According to GGA-PBEsol, a (11-20) slab of EuSrAsI (R3m, rhombohedral) (8.9 Å film) has a mean distance to the nearest neighbour of 3.000 Å, a distance between the film's outermost nuclei of 6.686 Å and a shortest distance between two atoms of 2.878 Å.
According to GGA-PBEsol, the (11-20) surface of EuGe2-type CaSi2 (P-3m1) (5.8 Å film) has a mean distance to the nearest neighbour of 2.643 Å, a distance between the film's outermost nuclei of 4.263 Å and a shortest distance between two atoms of 2.343 Å.
According to GGA-PBE, a (010) slab of NiCuAl (Imm2, orthorhombic) (8.3 Å film) has a mean distance to the nearest neighbour of 2.462 Å, a distance between the film's outermost nuclei of 6.729 Å and a shortest distance between two atoms of 2.433 Å.
According to PBE+D3(BJ), a sheet of InGaO2 (P3m1) (3 layers) has a mean distance to the nearest neighbour of 1.984 Å, a height between the outermost atoms of 18.42 Å and a mean spacing of the layers of 7.283 Å.
At the GGA-PBEsol level, a (11-20) slab of CuPt-ordered Ga0.5Al0.5As (8.0 Å film) shows a mean distance to the nearest neighbour of 2.445 Å, a distance between the film's outermost nuclei of 6.556 Å and a shortest distance between two atoms of 2.430 Å.
At the GGA-PBEsol level, a (001) slab of RuNiGeSi (P2_1, monoclinic) (4.6 Å film) shows a mean distance to the nearest neighbour of 2.342 Å, a distance between the film's outermost nuclei of 3.609 Å and a shortest distance between two atoms of 2.310 Å.
According to GGA-PBEsol, a (100) slab of wurtzite-derived ZnSiN2 (13.1 Å film) has a mean distance to the nearest neighbour of 1.774 Å, a distance between the film's outermost nuclei of 11.61 Å and a shortest distance between two atoms of 1.644 Å.
At the GGA-PBE level, a (0001) slab of Li2AuP (P6_3/mmc, hexagonal) (15.6 Å film) shows a mean distance to the nearest neighbour of 2.526 Å, a distance between the film's outermost nuclei of 14.09 Å and a shortest distance between two atoms of 2.479 Å.